HgZn₃S₄ [No. 160], neutral Va_Zn center (site 6 of 6), 48-atom supercell; DFT (LDA) (remark: doubtful); net μ_spin per cell 0.090 μB
CsAgPbF6 [P312], Ga substituting for Pb, 16.7% Ga; DFT-PBEsol (remark: doubtful: the moment doesn't fit the electron count, so bands are partly filled on this k-mesh); net μ_spin per cell 0.761 μB; largest on-site spin moment 0.193 μB
Rb3TaS2Se2 [Fmm2], As substituting for S, 12.5% As; r²SCAN+rVV10; net μ_spin per cell 1 μB; largest on-site spin moment 0.376 μB
kesterite Cu2ZnGeS4 [I-4], Cr substituting for Ge, 1 in 4; vdW-DF2; net μ_spin per cell 2.001 μB; largest on-site spin moment 2.010 μB
Sc4In3N7 [Imm2], O substituting for N (site 3 of 7), 1 in 14; DFT-PBEsol (remark: doubtful); net μ_spin per cell 0.119 μB; largest on-site spin moment 0.013 μB
KPtO₆I [No. 149], N_O center, 1/18 substitution; DFT (LDA); net μ_spin per cell 1 μB; largest on-site spin moment 0.643 μB
GaS [No. 166], Ta_Ga center, 1/14 substitution; rVV10; net μ_spin per cell 2 μB; largest on-site spin moment 0.865 μB
Tl₂InTiCl₆ [No. 148], Mn_Ti center, 1/4 substitution; PBEsol+SOC; net μ_spin per cell 6.997 μB; largest on-site spin moment 4.383 μB; magnitude of the largest atomic orbital magnetic moment 0.034 μB